{"formula": "LaNiCuSn2", "sg": "P4/nmm, no. 129", "xc": "r2SCAN meta-GGA", "avg. imaginary dielectric constant from band-to-band transitions (800–2500 nm)": 21.6, "average C_abs/V of a small sphere in water (λ = 700–1350 nm) [μm² per μm³]": 8.5, "average C_abs/V of a small sphere in water (λ = 400–700 nm) [μm² per μm³]": 16.8}